DFT results

Within HSE06, Ni on Al's site in wurtzite AlN (P63mc) (charge 0, spin 3/2, about C3v symmetry, nucleus: Al with 4 N at 1.88 to 1.90 Å, 3.11 Å from the atom with the most spin, mean of 6 alike) is found to have an aluminum-27 nuclear quadrupole coupling eQV_zz/h of 1.44 MHz, an asymmetry parameter of the electric-field-gradient (EFG) tensor of 0.74, a Voronoi spin population of the atom of 0.007 electrons, a spin-up minus spin-down p occupation in the atom's PAW sphere of 0.001 electrons and a d-orbital spin population in the atom's PAW sphere of 0.003 electrons.
A substitutional Be impurity at the Al site in alpha-Al2O3 (#167) (charge 0, spin 1/2, about C1 symmetry, nucleus: Al with 6 O at 1.85 to 1.96 Å, 1.9 Å from the atom with the most spin) was studied in HSE06, where its aluminum-27 nuclear quadrupole coupling eQV_zz/h equals -2.49 MHz, its asymmetry parameter of the electric-field-gradient (EFG) tensor equals 0.81, its Voronoi spin population of the atom equals -0.005 electrons, its s-projected spin magnetization within the atom's PAW sphere equals -0.002 electrons, its spin-up minus spin-down p occupation in the atom's PAW sphere equals -0.004 electrons and its d-orbital spin population in the atom's PAW sphere equals -0.001 electrons.